Simulation summary

We ran r2SCAN meta-GGA on a dilute Se dopant in CaIn₂Pd in No. 63 (remark: it replaces In; with a chemical potential of -0.55 eV for the replaced atom) and found that its solution enthalpy referenced to the pure solute element is -0.94 eV.
When a dilute Mn dopant in Pt₂Te₃ in No. 166 is calculated with r²SCAN+rVV10 (remark: it replaces Pt; with a chemical potential of -0.31 eV for the replaced atom), the solution enthalpy referenced to the pure solute element is -0.07 eV.